non-crystalline In0.64Hf0.19Si0.17O1.68
functional: r2SCAN+rVV10
remark: a learned potential made the glass
harmonic c_V at 100 K: 0.161 J/g·K
harmonic c_V at 150 K: 0.232 J/g·K
harmonic c_V at 200 K: 0.287 J/g·K
harmonic c_V at 250 K: 0.329 J/g·K
harmonic c_V at 300 K: 0.360 J/g·K
harmonic c_V at 400 K: 0.401 J/g·K

non-crystalline Sb0.23Te0.77
functional: r2SCAN+rVV10
remark: a learned potential made the glass
density: 5.89 g/cm3

non-crystalline Ge0.36Se0.64
functional: r2SCAN+rVV10
remark: a learned potential made the glass; this method failed its lab check; its conductivities tend to be low
AF thermal conductivity at 600 K: 0.167 W/mK

amorphous Si77Al23 oxide
functional: r2SCAN+rVV10
remark: a learned potential made the glass; the cells have voids
average Al Born effective charge Z*: 2.64 e
average O Born effective charge Z*: -1.62 e
average Si Born effective charge Z*: 3.19 e

amorphous Si80N20 at 2.373 g/cm³
functional: r2SCAN+rVV10
remark: a learned potential made the glass
harmonic c_V at 100 K: 0.265 J/g·K
harmonic c_V at 150 K: 0.433 J/g·K
harmonic c_V at 200 K: 0.563 J/g·K
harmonic c_V at 250 K: 0.658 J/g·K
harmonic c_V at 300 K: 0.727 J/g·K
harmonic c_V at 400 K: 0.817 J/g·K

amorphous Sb30P8Te62
functional: r2SCAN with HSE06's shift
remark: a learned potential made the glass; this method failed a lab check: Tauc gap, between like materials
calculated Tauc gap: 0.464 eV

amorphous Si48Al32Y20 oxide
functional: r2SCAN with HSE06's shift
remark: a learned potential made the glass
calculated Tauc gap: 6.402 eV
refractive index n at λ = 633 nm: 1.636

non-crystalline Ga0.09Ge0.24Se0.067S0.603
functional: a learned potential
density: 2.833 g/cm3
atomic density: 35.300 atoms/nm³
mean coordination number ⟨r⟩: 2.699